Simulation summary

crystal	space group	case	functional	remark	result
NbTaVW	-	thin film exposing the (110) face, approximately 11 Å thick, with Hf on the outermost Nb sites	PBEsol	-	WF 4.63 eV
In2AlGa2As4Bi	C2221	-	PBEsol	-	ΔE$_{mix}$ vs. I-4m2 In$_{2}$Al$_{3}$As$_{4}$Bi and I-4m2 In$_{2}$Ga$_{3}$As$_{4}$Bi 7.621 meV atom⁻¹
Ti2VGe6	C222	neutral Ge vacancy (next to 5 Ge, 4 Ti and 1 V), 36-atom cell	vdW-DF3-opt2	-	N(E) within ~0.4 eV of E$_{F}$ 0.538 states/eV per atom
ordered Ta$_{0.25}$Nb$_{0.75}$P	No. 8	-	r2SCAN+SOC	doubtful: the average over energy may be far from the value at the Fermi level itself, and can even change the other way	N(E) within ~0.4 eV of E$_{F}$ 0.201 states/eV per atom
(010) Pd$_{4}$Te surface	No. 43	film thickness 6.6 Å	TM	doubtful: it includes the strain energy of another functional's geometry	specific surface energy 1.47 J m-2
CoCu3In6	P3m1	(11-20) surface, 4.5 Å film	PBEsol	doubtful	N(E) within ~0.2 eV of E$_{F}$ 0.573 states/eV per atom
CoInNiSb	No. 51	-	HSE06	doubtful	E$_{form}$ -0.11 eV per atom
Na2LiCoH6	-	(110) film, about 7 Å thick	PBEsol	-	calculated min. direct gap 1.557 eV
ordered Sc$_{0.5}$Al$_{0.5}$N	No. 26	neutral missing N atom (4-fold site), cell size N$_{atoms}$ = 32	PBEsol	-	average outward displacement of the defect's nearest neighbors 0.017 Å; largest displacement of a host atom 0.287 Å
Ga$_{6}$LaNi$_{3}$Pt	No. 38	-	r2SCAN	-	mean interatomic distance between nickel and its 8 nearest neighbouring atoms 2.521 Å
CdK$_{2}$O$_{2}$	No. 60	Cs-for-K substitution, 1 of 16 replaced	HSE06	-	calculated largest E$_{g}$ near the Fermi energy 2.687 eV; calculated energy of the lowest unoccupied state relative to the highest occupied state 2.687 eV
(001) NbSi$_{6}$Ti$_{2}$ surface	No. 21	film thickness 6.6 Å	r2SCAN	-	mean distance to the closest neighbouring atom 2.593 Å; separation of the film's two opposite outermost atomic planes 4.427 Å; shortest interatomic distance d$_{min}$ 2.591 Å